Computed values

According to HSE06, a neutral Mg vacancy (site 3 of 4) in Mg7CuO8 [P4/mmm] (32-atom cell) (remark: doubtful: a missing or small moment may come from starting with too little spin, or none) has an electronic density of states near the Fermi level (within about 0.4 eV) of 0.006 states/eV per atom.

At the r²SCAN+rVV10 level, a neutral Mg vacancy (site 1 of 2) in Mg3HfTi2N6 [C2/m] (48-atom cell, from the pure elements) (remark: doubtful: it includes the strain energy of another functional's geometry) shows a formation energy of 5.79 eV.

According to PBEsol, a neutral Cu vacancy in Ag6Cu [I4/mmm] (35-atom cell) has an electronic density of states near the Fermi level (within about 0.4 eV) of 0.273 states/eV per atom.

According to HSE06, substitutional Cd on the Cu site (Cd_Cu) in La3CuGeS7 [P63] (1 out of 4) has a theoretical widest DOS gap near the Fermi level EF of 2.714 eV and a theoretical energy gap between occupied and unoccupied states of 0.000 eV. When undoped La3CuGeS7 (hexagonal, P63) is measured, the band gap is 2.57 eV (approximate value).

According to optB88-vdW, HfTi2C2N [I4mm] has an electronic density of states near the Fermi level (within about 0.2 eV) of 0.261 states/eV per atom.

According to r2SCAN, a (100) slab of Na2Fe2OSe2 [I4/mmm] (film thickness 4.0 Å) has a surface energy γ of 0.61 J/m^2.

At the r2SCAN level, Fe4CoPt2Ni [P4mm] shows an electronic density of states near the Fermi level (within about 0.2 eV) of 0.629 states/eV per atom, a degree of spin polarisation around EF of -57.71 % and a highest spin moment of any atom of 3.306 μB.

At the r2SCAN level, substitutional Sn on the In site (Sn_In) (next to 4 Bi and 2 Te) in In3BiTe2 [I4/mmm] (1 out of 15) shows a unit cell dimension a of 4.435 Å, a unit-cell parameter c of 18.62 Å, an average distance from the impurity site to the 6 nearest atoms of 3.157 Å and a per-atom volume change ΔV/V0 of 0.346 %.